First-principles data

* a-InGaZnO4 cooled at a rate of 270 × 10¹² K/s, O atom (of a hydroxyl; neighbours Zn at 2.04 Å (which has 5 O), In at 2.22 Å (6 O); H at 0.972 Å; 0.97 Å from the defect) at interstitial H (charge +1; as a hydroxyl; nearest metals Zn at 2.5 Å, Ga at 2.6 Å, In at 2.6 Å, Zn at 2.9 Å and In at 3.1 Å): LAK ΔSCF on r2SCAN geometries (remark: a learned potential made the glass; without the cell's charged background, about 0.2 eV higher per unit of positive charge) XPS chemical shift ΔEb of the O 1s level relative to its mean in the defect-free film 1.02 eV